First-principles data

| formula | space group | theory | remark | magnetic moment [μB/atom] |
|---|---|---|---|---|
| ZrSr2Se4 | P63/mmc | r2SCAN | - | 0.00 |
| V5Tc5O24 | P21212 | HSE06 | - | 0.00 |
| Ru2SnFe2Mg2O12 | C2/m | r2SCAN | - | 0.00 |
| Hf2ScN | P3m1 | r2SCAN | the magnetic order is undecided | 0.01 |
| ScBa2Si2O7Br | P4bm | HSE06 | - | 0.00 |
| WMgN2 | P21/m | r2SCAN | - | 0.00 |
| InAu2YSe5 | P1 | r2SCAN+rVV10 | - | 0.00 |
| GeO2 | Pa-3 | HSE06 | - | 0.00 |
| FeZnBi2Te5 | P-3m1 | HSE06+D3 | the magnetic order is undecided | 0.44 |
| Mg3SbN | R-3m | r2SCAN | - | 0.00 |
| Ca2CuSn2As | R3m | r2SCAN | - | 0.00 |
| K2CsSi2NH4F20 | P21 | r2SCAN | - | 0.00 |
| Fe5GeSi4 | R-3m | r2SCAN | - | 0.00 |
| CsCl-type RbBr | Pm-3m | r2SCAN+rVV10 | - | 0.00 |
| Sc3N | R-3m | r2SCAN | - | 0.00 |
| SnGe2Si | Pca21 | r2SCAN | - | 0.00 |